Within rev-vdW-DF2, MoSeTe (P6₃mc) is found to have a formation energy of -0.40 eV per atom.
Within PBE, L10 AuCu (+2% (001) biaxial strain) (remark: doubtful: the k-mesh, or the interpolation on it, may be too coarse) is found to have an energy relative to the unstrained cell of 3.681 meV/atom and a mean in-plane stress, positive in tension of 1.567 GPa.
Within HSE06@PBE, Ag₅PS₄I₂ (Amm2) is found to have a calculated band gap of 2.08 eV.
tetragonal perovskite lead titanium oxide (uniaxial strain ∥ [001]: -0.8%) was studied in PBE, where its lowest optical phonon at the zone centre (negative if imaginary) equals 95.39 cm⁻¹, its mean electronic relative permittivity equals 6.190, its long-wavelength refractive index (mean over directions) equals 2.488 and its birefringence (extraordinary less ordinary index) equals -0.071. Measurements on unstrained PbTiO3 (P4mm) find an electronic permittivity of 7 (300 K) and a refractive index of 2.6977 (at 589 nm).